Computed values

Calculations on an H atom (neighbours Ga at 1.62 Å (which has 3 O), Zn at 1.90 Å (3 O); nearest O at 2.78 and 2.78 Å) at an O vacancy holding one H (charge -1; as H on metal; the missing O was bonded to 2 Ga and 1 Zn; nearest metals Ga at 1.6 Å, Zn at 2.0 Å, Ga at 2.9 Å, Zn at 3.0 Å and Zn at 3.3 Å) in amorphous ternary oxide containing gallium and zinc in a mole ratio of 1 to 5 with HSE06 on r²SCAN geometries (remark: such values missed their lab check, which had only other elements; a learned potential made the glass; metals trap two of the electrons, and in HSE06 such forms are almost never as stable as charge +1) yield a ²H NMR quadrupolar coupling parameter C_Q of 0.064 MHz and an EFG tensor asymmetry of 0.30.

With HSE06//r²SCAN+rVV10, we obtain for the reaction OH(surface) + 1/2 Br2(g) → Br(surface) + 1/2 O2(g) + 1/2 H2(g) on β-Si3N4(0001) with surface densities of 6.0 nm⁻² OH and 6.0 nm⁻² NH, following replacement of 4.0 nm⁻² OH with Br (1.50 nm² slab cell) (remark: not checked against measurements; the starting surface has a lower form) an average reaction energy from zero to this coverage of 2.44 eV.

Calculations on an interstitial cobalt atom (Co_i) in alpha-Al2O3 (charge +2, spin 3/2, about Ci symmetry, nucleus: Al with 6 O at 1.82 to 1.99 Å and 1 Co at 2.25 Å, 2.25 Å from the atom with the most spin, mean of 2 alike) with HSE06 (remark: the isotropic part lacks core polarization) yield a smallest-magnitude principal component of A(²⁷Al) of -3.35 MHz, an intermediate-magnitude principal value of the ²⁷Al hyperfine tensor of -6.90 MHz and a largest-magnitude principal value of the ²⁷Al hyperfine tensor of -6.93 MHz.

With r²SCAN+rVV10//rev-vdW-DF2, we obtain for solid Ga(C8H14NO)(NMe2)2 (C8H14NO has SMILES CC([O-])=CC(C)=NC(C)C) (molecular solid, P21/c, 4 f.u. per primitive cell) (remark: the same calculation in rev-vdW-DF2 missed its lab check on differences between like compounds) a latent heat of sublimation at 298 K of 123.0 kJ/mol.

With r²SCAN+rVV10, we obtain for SiH3(NMe2) adsorbed on GaAs(110), with one OH on each top Ga and one H on each top As (molecularly adsorbed at 0.74 per nm²) (remark: the surface is metastable, as it has a lower form; a bond of the surface opens) a substrate deformation energy E_def,sub of 2.04 eV, an energy cost of distorting the adsorbate from its free geometry to its adsorbed geometry of 1.48 eV, an E_int between the deformed adsorbate and surface of -4.27 eV and a nonlocal vdW term of the adsorption energy of -0.38 eV.

Calculations on an O atom (bonded to 2 Ga and 1 Zn at 1.82 to 1.93 Å) in amorphous ternary oxide containing gallium and zinc in a mole ratio of 2 to 1 (quenched structure 8, no defects) with r²SCAN with semicore states (remark: such values missed their lab check; a learned potential made the glass) yield a ¹⁷O quadrupole coupling constant (C_Q) of 4.06 MHz.

With rev-vdW-DF2, we obtain for the band of the antisymmetric deformation of CH3 bonded to N (12 modes per cell) at the reacting site after the step Ge-O-H* + Hf(NMe2)4 → Ge-O-Hf(NMe2)3* + HNMe2 (earlier: GeCl4 binds at O-H and loses Cl as HCl, then H2O replaces the grafted group's Cl with OH, releasing HCl (three times)) on α-cristobalite SiO2(101) surface with 4.9 single silanol groups per nm² (1.6 nm² per periodic cell) (remark: not checked against measurements; the product may have lower forms) an infrared intensity per cell for polarization perpendicular to the surface of 20 km/mol.

Calculations on Ir migration by the vacancy mechanism in RhSi [Pnma] (on Rh's site, paired with a vacancy of Rh, axes b < a < c, rich limits set by the pure elements or spontaneous vacancies, ignoring other compounds) with RPBE on r²SCAN geometries (remark: the same calculation in r2SCAN missed its lab check; diffusion in real samples may be far faster) yield a diffusion activation energy at the equilibrium vacancy concentration under Rh-rich conditions of 5.34 eV and a diffusion activation energy at the equilibrium vacancy concentration under Si-rich conditions of 3.76 eV.

With r²SCAN+rVV10, we obtain for initially clean Au(100) after adsorption of 11.9 S atoms per nm² (1.34 nm² slab cell) (remark: a rebuilt layer, which a real surface needn't reach) an average Bader charge before modification on lifted surface Au bonded to 2 added S of -0.02 e, a mean Bader charge on the modified surface, lifted Au bonded to 2 added S of 0.19 e, an average length of the intact Au–Au back bonds before surface modification, for a lifted surface Au that binds 2 added S of 2.896 angstrom and a final (post-modification) average length of the surviving Au–Au back bonds of a lifted surface Au that has gained 2 S from the added atoms of 3.103 angstrom.

Calculations on a free-standing [110] nanowire (d = 0.84 nm) of tetragonal Ta2Si [I4/mcm] (periodic Ta20Si10 cell of 30 atoms, current parallel to the wire, at 300 K) with PBEsol + non-self-consistent spin-orbit coupling on rescaled r²SCAN geometries (remark: not checked against measurements; partly reconstructed from the ideal cut; run without spin, though it may be magnetic) yield a Sharvin conductance of 2.14 G₀, a ballistic conductance per unit cross-sectional area of 0.303 ×10¹⁵ S/m², a per-area ballistic conductance ratio (G/A)/(G/A)_bulk of 1.17 and a fraction of bulk conductivity at the same constant scattering time of 0.562.

Calculations on a cobalt atom occupying a carbon lattice site (CoC) in orthorhombic Si2CN4 [Aea2] with HSE06 (remark: this method missed its lab check) yield a highest stable charge state of 1 e.

Calculations on a tungsten atom occupying a carbon lattice site (WC) in 4H-SiC (4H, W on the C(h) site, off-center (interstitial–vacancy-like), q = +3, 1 unpaired electron, 1×10²⁰ cm⁻³, no free-carrier scattering, direction-averaged) with HSE06 (partly with r²SCAN force constants) + T-matrix and Boltzmann transport (remark: the same calculation in r2SCAN missed its lab check on dopants that give free carriers; the defect's scattering is probably a little low; leaves out scattering by the defect's spin or reorientation; from a small supercell, whose images affect the defect strongly) yield a 300 K lattice thermal conductivity with phonon MFPs boundary-limited to 20 nm of 19.8 W m⁻¹ K⁻¹, a 300 K lattice thermal conductivity with phonon MFPs boundary-limited to 100 nm of 33.0 W m⁻¹ K⁻¹ and a 300 K lattice thermal conductivity with phonon MFPs boundary-limited to 1000 nm of 44.0 W m⁻¹ K⁻¹.

Calculations on the reaction Ru(chd)(CO)3* → Ru(cyclo[CH2CHCHCHCHCH])(CO)3* + H* on Al-terminated RuAl(100) precovered with 14.9 Al per nm² (1.61 nm² cell, chd: 1,3-cyclohexadiene) with rev-vdW-DF2 (remark: the layer is metastable) yield a C–H distance in the transition state, breaking bond of 1.75 angstrom, a ν_imag of the transition state (magnitude, slab frozen) of 484 cm^-1, a net Bader charge on the adsorbate in the activated complex of -3.59 e and a ZPVE correction to the forward barrier height of -0.24 eV.

With HISS, we obtain for a hafnium atom occupying a magnesium lattice site (HfMg) in MgO (total spin moment of 1 μB in the +1 charge state and 2 μB in the 0 charge state) (remark: this method missed its lab check) a (+/0) donor level above the valence band of 7.11 eV and a (+/0) donor level below the conduction band of 0.70 eV.

Calculations on the 12 Ga atoms in amorphous In-Ga-Zn oxide (In:Ga:Zn = 2:1:3) (defect-free, quenched sample 3) with r²SCAN with semicore states (remark: such values missed their lab check; a learned potential made the glass) yield an avg. ⁷¹Ga QCC magnitude (C_Q, all sites) of 14.5 MHz, an average absolute ⁷¹Ga NQCC (C_Q) across the 9 sites bonded to 4 O atoms of 14.8 MHz and an average absolute ⁷¹Ga NQCC (C_Q) across the 3 sites bonded to 5 O atoms of 13.7 MHz.

Calculations on TiF4 on Al-terminated γ-TiAl(110) with 17.5 F nm⁻² preadsorbed (slab cell with a surface area of 1.37 nm²) with RPBE//rev-vdW-DF2 (remark: the same calculation in rev-vdW-DF2 missed its lab check on clean surfaces; the surface itself rearranges; the layer rearranges into a lower form than its reference; an adsorbed state may be short-lived; the layer has a lower arrangement that the search missed; the search may have missed a lower arrangement of the layer; may include a further rebuilding of the surface) yield an E_ad (negative = bound) of 0.16 eV.

Calculations on a freestanding (-111)-oriented monoclinic ZrO2 (P21/c) thin film with a thickness of 6 cation layers (2 H2O on each face, 2 La_Zr + 1 V_O per 44 Å² cell, dopants mid-film) with r²SCAN+rVV10 (remark: not checked against measurements; sensitive to the arrangement of H; the k-mesh can miss a band edge) yield an ionization energy of the surface with the higher vacuum level of 6.72 eV, a depth of the valence band maximum below the lower of the two surface vacuum levels of 6.40 eV, an E_EA on the high-vacuum-level side of the film of 2.98 eV, an electron affinity E_ea of the termination with the lower vacuum energy of 2.67 eV and a calculated E_g (counting any surface states) of 3.7 eV.

Calculations on an O atom (bonded to 3 Ga at 1.84 to 1.86 Å) in amorphous ternary oxide containing indium and gallium in a mole ratio of 1 to 5 (quenched structure 8, no defects) with r²SCAN with semicore states (remark: such values missed their lab check; a learned potential made the glass) yield a ¹⁷O quadrupole coupling constant (C_Q) of 5.89 MHz.

With DD-PBE0 on HSE06 geometries, we obtain for a complex of a silicon atom occupying a hafnium lattice site and an oxygen self-interstitial (Si_Hf–O_i) in ferroelectric orthorhombic HfO2 (charge +1, spin 1/2, about C1 symmetry, nucleus: Si with 6 O at 1.72 to 1.89 Å, part of the defect, 1.81 Å from the atom with the most spin) (remark: the electron may be partly the host's own) a Voronoi atomic spin population ρ of -0.005 electrons.

Calculations on a Ga atom (bonded to 4 O; 3.95 Å from the defect) (the lower in shift of 2 such) at interstitial H (charge -1; as a hydroxyl; nearest metals Ga at 2.5 Å, In at 2.7 Å, Ga at 3.1 Å, In at 3.2 Å and Ga at 3.2 Å) in amorphous ternary oxide containing indium and gallium in a mole ratio of 1 to 2 with r2SCAN (remark: not checked against measurements; a learned potential made the glass; the structure isn't a minimum in HSE06; metals trap two of the electrons, and in HSE06 such forms are almost never as stable as charge +1; includes a lasting rearrangement of the glass; without the cell's charged background, about 0.2 eV higher per unit of positive charge; with the core hole its sign may differ) yield an initial-state ΔBE(Ga 1s) vs. the Ga mean in the defect-free film of -0.20 eV and an initial-state ΔBE(Ga 1s) vs. the same atom without the defect of 0.16 eV.

With HISS, we obtain for a complex of a substitutional gold dopant and a substitutional bismuth dopant (AuSi–BiSi) in Si (total spin moment of 0 μB in the 0 charge state and 1 μB in the -1 charge state) (remark: the spin is unsure; such values missed their lab check) a 0 K emission peak width (FWHM) for capture of a CBM electron by the 0 charge state of 0.10 eV and an emission linewidth at 0 K for hole capture by the -1 charge state of 0.10 eV.

With r2SCAN, we obtain for a complex of a beryllium atom occupying a gallium lattice site and the gallium vacancy (BeGa–VGa) in GaN (total spin moment of 2 μB in the +2 charge state and 1 μB in the +1 charge state) (remark: the same atoms are lower as another defect; from an extrapolated curve; such barriers missed their lab check, and real ones can be far lower) a Marcus electron-capture barrier, q = +2 of 1.25 eV, a classical hole capture barrier at charge +1 from the configuration coordinate diagram of 0.12 eV and a hole capture barrier from Marcus theory (initial charge state +1) of 0.12 eV.

With r2SCAN, we obtain for an O atom (bonded to 2 In and 2 Zn; 2.84 Å from the defect) at an O vacancy holding one H (charge +1; as H on metal; the missing O was bonded to 3 In; nearest metals In at 2.1 Å, In at 2.2 Å, In at 2.5 Å, Zn at 3.1 Å and Zn at 3.1 Å) in amorphous ternary oxide containing indium and zinc in a mole ratio of 2 to 1 (remark: such values missed their lab check; a learned potential made the glass) a ¹⁷O quadrupole coupling constant (C_Q) of 2.90 MHz and an EFG tensor asymmetry of 0.65.

Calculations on Ru diffusion along the Σ9 (114)[1-10] symmetric tilt grain boundary in bcc Mo with RPBE (remark: the same calculation in r2SCAN missed its lab check) yield an activation energy Q for diffusion parallel to [1-10], incl. any defect formation of 2.04 eV, an activation energy Q for diffusion parallel to [22-1], incl. any defect formation of 2.90 eV, a change in diffusion activation energy from bulk to boundary (direction of lowest activation energy) of -1.45 eV and an effective boundary activation energy with segregation, Q_gb + E_seg, minus the bulk activation energy (lowest-Q direction) of -2.52 eV.

With optB88-vdW//rev-vdW-DF2, we obtain for O2 adsorbed on Rh(111) precovered with 1.9 (MeCp) per nm² (1.57 nm² cell) (remark: the same calculation in rev-vdW-DF2 missed its lab check on clean surfaces) an E_ad (negative = bound) of -1.96 eV.

With r2SCAN, we obtain for cubic NbC [Fm-3m] ([100] tensile deformation with full transverse and shear relaxation) a true stress at 1% tensile strain of 6.06 GPa, a true stress at 2.5% tensile strain of 13.9 GPa and a true stress at 5% tensile strain of 23.8 GPa.

Calculations on a free-standing (011) film of 8 cation layers cut from polar orthorhombic (Pca21) Hf0.5Zr0.5O2 (polar axis c, Hf and Zr in alternate planes, with 3 × (O replaced by NH) on each face per 37 Å² cell) with PBEsol on r²SCAN+rVV10 geometries (remark: not checked against measurements; includes the effect of the field from its faces' net charge; the bare film is only metastable; it may have no barrier to the lower form; only metastable) yield a substitution energy relative to the clean slab, per O replaced by NH, with NH3 as reactant and H2O as by-product (negative if exothermic) of 0.901 eV.

With PBEsol, we obtain for the band of the symmetric C-H stretch of CH3 bonded to C (4 modes per cell) at the reacting site after the step Hf(NEtMe)4 → Hf(NEtMe)3* + NEtMe* on clean p(2×2)-reconstructed Ge(100) surface with asymmetric dimers (1.3 nm² per periodic cell) (remark: not checked against measurements; another conformer than in r2SCAN+rVV10; the product may have lower forms; rough, from few k-points) an absolute IR intensity A per cell (E ∥ surface, both directions summed) of 88 km/mol.

With PBEsol on HSE06 geometries, we obtain for a complex of a sulfur atom occupying an oxygen lattice site and a zinc atom occupying a gallium lattice site (SO–ZnGa) in monoclinic Ga2O3 (charge 0, spin 1/2, on the Ga site with 4 O at a mean 1.84 Å and the O site with 3 Ga at a mean 1.91 Å, about Cs symmetry, nucleus: O with 3 Ga at 1.84 to 1.94 Å, 3.08 Å from the atom with the most spin, mean of 2 alike) (remark: this charge is never the stable one) an a_iso(¹⁷O) of -3.42 MHz, a ¹⁷O anisotropic hfi parameter (A∥ − a)/2 of -3.44 MHz, an oxygen-17 quadrupole coupling constant (QCC) of 6.74 MHz and a Voronoi atomic spin population ρ of 0.022 electrons.

With r²SCAN+rVV10, we obtain for a free-standing (001) film of 6 cation layers cut from polar orthorhombic (Pca21) ZrO2 (polar axis c, 1×2 cell, with 2 × (OH⁻ added on the positive face and H⁺ added on the negative face), doped with 1 Mg for Zr and 1 O vacancy per 53 Å² cell, dopants in the outermost cation layer at the polarization's negative face) (remark: not checked against measurements) an average change in bond vectors upon doping, cation layer 1 counted from the polarization-positive face of 0.01 angstrom, an average change in bond vectors upon doping, cation layer 2 counted from the polarization-positive face of 0.01 angstrom, an average change in bond vectors upon doping, cation layer 3 counted from the polarization-positive face of 0.02 angstrom, an average change in bond vectors upon doping, cation layer 4 counted from the polarization-positive face of 0.07 angstrom, an average change in bond vectors upon doping, cation layer 5 counted from the polarization-positive face of 0.28 angstrom and an average change in bond vectors upon doping, cation layer 6 counted from the polarization-positive face of 0.41 angstrom.

Calculations on O_As at the As core of the 90° Shockley partial dislocation in cubic BAs [F-43m] (Burgers vector 1/6⟨112⟩, line along ⟨110⟩, glide plane (111), core structure: glide set, with the double-period reconstruction, one defect per 13.5 Å of line) with r2SCAN (remark: this method missed its lab check in Si; the clean dislocation would itself be charged; includes the potential of a charged line, which depends on the cell) yield a binding energy of the defect to the dislocation, positive for attraction, Fermi level 46% of the way from VBM to CBM, charge state -1 at the core vs 0 in the bulk of 3.55 eV.

Calculations on a C atom (in C5H7O2; bonded to 3 H and C; one of 2 alike) of reacted acetylacetone (enol) (split into C5H7O2 (on Y) and H (on O)) on bixbyite-phase Y2O3 (111) surface after fluorination (3.1 × 10¹⁴ bridging F atoms/cm²) (0.52 nm⁻² coverage) with HSE06 ΔSCF on r²SCAN+rVV10 geometries (remark: its lab check passed, but had no case like this; other products may be lower) yield a C 1s core-level binding energy (CLBE, from the surface's pre-adsorption vacuum level, aligned to one measured peak) of 290.10 eV.